| formula | symmetry | system | functional | remark | substitution energy [eV] |
|---|---|---|---|---|---|
| Al2O6W | P42/mnm | Ta substituting for W (Ta(W)), 1 out of 4 | r2SCAN meta-GGA | doubtful | -0.67 |
| N4NbTa2Zr | P4mm | Sn substituting for Zr (Sn(Zr)), 1 out of 4 | MS-PBEl | doubtful: it includes the strain energy of another functional's geometry | 6.30 |